DFT results

formula; case; theory; remark; Ea along the proposed path (from the adsorbed reactant) [eV]; maximum energy along the proposed reaction path, relative to the gas-phase reactant [eV]
MoO2(acac)2* → MoO(acac)2* + O* on Mo(321) with 7.8 H/nm² preadsorbed; 1.67 nm² cell, acac: acetylacetonate; RPBE//rev-vdW-DF2; "the barrier may be far too high, as the path may not begin at the reactant's lowest pose; no saddle was found on the path"; 1.08; -1.31